reduced-density amorphous InGaZnO4 (ρ = 5.53 g cm⁻³), Zn atom (bonded to 4 O; 3.21 Å from the defect) at an O vacancy (charge +2; the missing O was bonded to 1 In, 1 Ga and 2 Zn; nearest metals Ga at 2.4 Å, In at 2.5 Å, Zn at 2.5 Å, Zn at 2.8 Å and Ga at 3.2 Å) / r2SCAN meta-GGA (remark: not checked against measurements; a learned potential made the glass; without the cell's charged background, about 0.2 eV higher per unit of positive charge; with the core hole its sign may differ) / initial-state Zn 1s binding-energy shift (relative to its element's mean in the defect-free film): 0.24 eV / initial-state Zn 1s binding-energy shift (relative to the same atom without the defect): 0.19 eV